Calculations on Pu2MgBa3O9 [No. 164] with r²SCAN shifted to the HSE06 gap yield a direct absorption onset at α = 1 μm⁻¹ of 2.93 eV, a theoretical onset energy in excess of the band gap E_g of 0.02 eV, a direct absorption onset at α = 10 μm⁻¹ of 3.82 eV, a direct optical absorption coefficient α at λ = 589 nm of 0.00 per μm and a maximum theoretical PV efficiency for a 0.5-micrometer-thick absorber (direct absorption only) of 4.2 %.
With r²SCAN+rVV10 shifted to the HSE06 gap, we obtain for C12H12BBrCdN8 [No. 85] a direct absorption onset at α = 1 μm⁻¹ of 5.61 eV, a theoretical onset energy in excess of the band gap E_g of 0.02 eV, a direct absorption onset at α = 10 μm⁻¹ of 5.71 eV, a direct optical absorption coefficient α at λ = 589 nm of 0.00 per μm and a maximum theoretical PV efficiency for a 0.5-micrometer-thick absorber (direct absorption only) of 0.0 %.
Calculations on C28H20N2O4 [No. 2] with r²SCAN+rVV10 shifted to the HSE06 gap yield a direct absorption onset at α = 1 μm⁻¹ of 3.24 eV, a theoretical onset energy in excess of the band gap E_g of 0.13 eV, a direct absorption onset at α = 10 μm⁻¹ of 3.24 eV, a direct optical absorption coefficient α at λ = 589 nm of 0.00 per μm and a maximum theoretical PV efficiency for a 0.5-micrometer-thick absorber (direct absorption only) of 2.2 %.
With r²SCAN shifted to the HSE06 gap, we obtain for NbGd2KO6 [No. 12] a direct absorption onset at α = 1 μm⁻¹ of 5.60 eV, a theoretical onset energy in excess of the band gap E_g of 0.32 eV, a direct absorption onset at α = 10 μm⁻¹ of 5.78 eV, a direct optical absorption coefficient α at λ = 589 nm of 0.00 per μm and a maximum theoretical PV efficiency for a 0.5-micrometer-thick absorber (direct absorption only) of 0.0 %.
With r²SCAN shifted to the HSE06 gap+SOC, we obtain for C5H9NO2PbS [No. 4] a direct absorption onset at α = 1 μm⁻¹ of 3.77 eV, a theoretical onset energy in excess of the band gap E_g of 0.00 eV, a direct absorption onset at α = 10 μm⁻¹ of 3.83 eV, a direct optical absorption coefficient α at λ = 589 nm of 0.00 per μm and a maximum theoretical PV efficiency for a 0.5-micrometer-thick absorber (direct absorption only) of 0.3 %.
With r²SCAN+U shifted to the HSE06 gap, we obtain for CrH2P3O10 [No. 14] a direct absorption onset at α = 1 μm⁻¹ of 5.28 eV, a theoretical onset energy in excess of the band gap E_g of 0.03 eV, a direct absorption onset at α = 10 μm⁻¹ of 6.77 eV, a direct optical absorption coefficient α at λ = 589 nm of 0.00 per μm and a maximum theoretical PV efficiency for a 0.5-micrometer-thick absorber (direct absorption only) of 0.0 %.
Calculations on Ni3P2O8 [No. 64] with r²SCAN+U shifted to the HSE06 gap yield a direct absorption onset at α = 1 μm⁻¹ of 5.14 eV, a theoretical onset energy in excess of the band gap E_g of 0.23 eV, a direct absorption onset at α = 10 μm⁻¹ of 5.53 eV, a direct optical absorption coefficient α at λ = 589 nm of 0.00 per μm and a maximum theoretical PV efficiency for a 0.5-micrometer-thick absorber (direct absorption only) of 0.0 %.
With r²SCAN+U shifted to the HSE06 gap, we obtain for NiMg30BaO32 [No. 123] a direct absorption onset at α = 1 μm⁻¹ of 5.28 eV, a theoretical onset energy in excess of the band gap E_g of 0.56 eV, a direct absorption onset at α = 10 μm⁻¹ of 6.61 eV, a direct optical absorption coefficient α at λ = 589 nm of 0.00 per μm and a maximum theoretical PV efficiency for a 0.5-micrometer-thick absorber (direct absorption only) of 0.0 %.